1. substitutional P at a Si dangling-bond site back-bonded to three N atoms near the SiO2/Si3N4 interface, 2.0 Å into the a-Si3N4 from interface 1: r2SCAN (remark: one site in one model; shallow levels aren't counted) thermodynamically stable charge state for all Fermi levels in the gap of amorphous Si3N4 0.00 e